First-principles data

Crystal & Symmetry & Method & Result \\
\hline
Y$_3$Mn$_2$In$_3$ & P$\bar{6}$2m & PBEsol & calculated density 6.578 g/cc; avg. NN distance r$_{NN}$ 2.870 Å; average nearest-neighbor distance at the 9-coordinate Mn site 2.914 Å \\
NiPtAl$_{12}$ & P$\bar{1}$ & r2SCAN & calculated density 4.537 g/cc; avg. NN distance r$_{NN}$ 2.654 Å; a-axis lattice constant 4.789 Å; unit-cell parameter b 5.645 Å; lattice parameter c 8.665 Å; average nearest-neighbor distance at the 12-coordinate Al site 2.789 Å \\